Calculated properties

| Formula | System | Functional | Calculated VBM–CBM gap [eV] | experimental value |
|---|---|---|---|---|
| zinc-blende GaN | at 6 GPa | HSE06 hybrid DFT | 3.21 | GaN (cubic, F-43m) at ambient pressure: band gap 3.3 eV |